{"compound": "RbSbF6 (rubidium hexafluoroantimonate)", "space_group": "R-3", "system": "neutral missing F atom, periodic cell with 24 atoms", "method": "PBEsol", "average nearest-neighbor outward relaxation at the defect site [Å]": -0.074}
{"compound": "ZrTe5 (zirconium pentatelluride)", "space_group": "Cmcm", "system": "neutral missing Zr atom, periodic cell with 36 atoms", "method": "r2SCAN+D3(BJ)", "average nearest-neighbor outward relaxation at the defect site [Å]": -0.179, "maximum host-atom displacement Δr_max [Å]": 0.706}
{"compound": "ZrTiN2", "space_group": "Pmmn", "system": "neutral Ti vacancy, 32-atom cell", "method": "PBEsol", "average nearest-neighbor outward relaxation at the defect site [Å]": 0.069, "maximum host-atom displacement Δr_max [Å]": 0.092}
{"compound": "SnGe3Si8", "space_group": "P1", "system": "neutral missing Si atom (site 5 of 8), periodic cell with 24 atoms", "method": "r2SCAN", "average nearest-neighbor outward relaxation at the defect site [Å]": -0.582, "maximum host-atom displacement Δr_max [Å]": 2.124}
{"compound": "In3AlN4", "space_group": "P3m1", "system": "neutral In vacancy (site 1 of 3), 32-atom cell", "method": "PBE", "average nearest-neighbor outward relaxation at the defect site [Å]": 0.194, "maximum host-atom displacement Δr_max [Å]": 0.348}
{"compound": "K3Ta2NbO9 (potassium tantalum niobium oxide)", "space_group": "P4/mmm", "system": "neutral Nb antisite on the Ta site, periodic cell with 30 atoms", "method": "PBEsol", "average nearest-neighbor outward relaxation at the defect site [Å]": 0.001, "maximum host-atom displacement Δr_max [Å]": 0.056}
{"compound": "BiAgSeTe", "space_group": "R3m", "system": "neutral Te antisite on the Ag site, periodic cell with 28 atoms", "method": "PBE", "average nearest-neighbor outward relaxation at the defect site [Å]": 0.151, "maximum host-atom displacement Δr_max [Å]": 0.245}
{"compound": "Ta2O5", "space_group": "Cmmm", "system": "neutral O vacancy (site 3 of 3), 28-atom cell", "method": "PBE", "average nearest-neighbor outward relaxation at the defect site [Å]": -0.213, "maximum host-atom displacement Δr_max [Å]": 0.214}
{"compound": "LiMgPtSn", "space_group": "F-43m", "system": "neutral Li vacancy, 32-atom cell", "method": "PBEsol", "average nearest-neighbor outward relaxation at the defect site [Å]": -0.096, "maximum host-atom displacement Δr_max [Å]": 0.143}
{"compound": "GeBi3SbTe7", "space_group": "P3m1", "system": "neutral Te-on-Bi antisite (site 1 of 3), 36-atom cell", "method": "rev-vdW-DF2", "average nearest-neighbor outward relaxation at the defect site [Å]": -0.037, "maximum host-atom displacement Δr_max [Å]": 0.072}
{"compound": "Ge3Si3N8", "space_group": "R-3m", "system": "neutral missing N atom (next to 3 Ge and 1 Si), periodic cell with 28 atoms", "method": "PBE", "average nearest-neighbor outward relaxation at the defect site [Å]": 0.004, "maximum host-atom displacement Δr_max [Å]": 0.030}
{"compound": "Y2TaNbO8 (yttrium tantalum niobium oxide)", "space_group": "C2", "system": "neutral missing O atom (site 2 of 4), periodic cell with 24 atoms", "method": "PBEsol", "average nearest-neighbor outward relaxation at the defect site [Å]": 0.013, "maximum host-atom displacement Δr_max [Å]": 0.091}
{"compound": "Al3InP4 (aluminum indium phosphide)", "space_group": "P-43m", "system": "neutral In antisite on the Al site, periodic cell with 32 atoms", "method": "PBEsol", "average nearest-neighbor outward relaxation at the defect site [Å]": 0.139, "maximum host-atom displacement Δr_max [Å]": 0.140}
{"compound": "tetragonal BaTiO3", "space_group": "P4mm", "system": "neutral Ba vacancy, under -1% of biaxial strain in the (001) plane, 40-atom cell", "method": "PBE", "average nearest-neighbor outward relaxation at the defect site [Å]": 0.046, "maximum host-atom displacement Δr_max [Å]": 0.074}
{"compound": "MgZnRh4O8 (magnesium zinc rhodium oxide)", "space_group": "F-43m", "system": "neutral missing O atom (next to 3 Rh and 1 Zn), periodic cell with 28 atoms", "method": "PBE", "average nearest-neighbor outward relaxation at the defect site [Å]": -0.178, "maximum host-atom displacement Δr_max [Å]": 0.406}
{"compound": "Ga-Al compound GaAl7", "space_group": "Cmmm", "system": "neutral Ga antisite on the Al site (next to 12 Al), periodic cell with 32 atoms", "method": "PBEsol", "average nearest-neighbor outward relaxation at the defect site [Å]": 0.012, "maximum host-atom displacement Δr_max [Å]": 0.015}
{"compound": "Ga4SbAs3", "space_group": "P-43m", "system": "neutral Ga-on-As antisite, 32-atom cell", "method": "PBE", "average nearest-neighbor outward relaxation at the defect site [Å]": -0.013, "maximum host-atom displacement Δr_max [Å]": 0.108}
{"compound": "MgCd2ZnS4 (magnesium cadmium zinc sulfide)", "space_group": "P3m1", "system": "neutral missing Cd atom (site 1 of 2), periodic cell with 32 atoms", "method": "r2SCAN", "average nearest-neighbor outward relaxation at the defect site [Å]": -0.135, "maximum host-atom displacement Δr_max [Å]": 0.188}
{"compound": "NbP (niobium monophosphide)", "space_group": "I41md", "system": "neutral missing P atom, periodic cell with 36 atoms", "method": "r2SCAN", "average nearest-neighbor outward relaxation at the defect site [Å]": 0.018, "maximum host-atom displacement Δr_max [Å]": 0.054}
{"compound": "tetragonal hafnium(IV) oxide", "system": "neutral missing Hf atom, periodic cell with 24 atoms", "method": "PBE", "average nearest-neighbor outward relaxation at the defect site [Å]": 0.112, "maximum host-atom displacement Δr_max [Å]": 0.195}
{"compound": "cubic tantalum(IV) carbide", "system": "neutral missing C atom, periodic cell with 32 atoms", "method": "PBE", "average nearest-neighbor outward relaxation at the defect site [Å]": 0.046, "maximum host-atom displacement Δr_max [Å]": 0.046}
{"compound": "GaAlP2", "space_group": "P3m1", "system": "neutral Al vacancy, 36-atom cell", "method": "PBE", "average nearest-neighbor outward relaxation at the defect site [Å]": -0.066, "maximum host-atom displacement Δr_max [Å]": 0.068}
{"compound": "In4Ga2P3As3", "space_group": "P1", "system": "neutral As antisite on the P site (site 3 of 3), periodic cell with 24 atoms", "method": "r2SCAN", "average nearest-neighbor outward relaxation at the defect site [Å]": 0.053, "maximum host-atom displacement Δr_max [Å]": 0.060}
{"compound": "Sc3InN4 (scandium indium nitride)", "space_group": "I4/mmm", "system": "neutral Sc antisite on the In site, periodic cell with 32 atoms", "method": "r2SCAN", "average nearest-neighbor outward relaxation at the defect site [Å]": -0.051, "maximum host-atom displacement Δr_max [Å]": 0.054}